DFT results

1. Si, pair made of Sn on a lattice site and a N interstitial (Sn<sub>Si</sub>–N<sub>i</sub>), charge -1, Cs symmetry, local vibrational mode: the 3rd highest of 3, mostly of atoms other than the defect's N: HSE06 at r²SCAN's lattice vibrational wavenumber in the harmonic approximation using a cell with 64 sites and a single k point 559 cm-1
2. 4H-SiC [P63mc], C on Si's site next to interstitial H, 4H polytype, charge +1, Cs symmetry, local vibrational mode: the highest of 6, mainly a stretch of C-H: PBEsol at r²SCAN's lattice vibrational wavenumber in the harmonic approximation using a cell with 96 sites and a single k point 2880 cm-1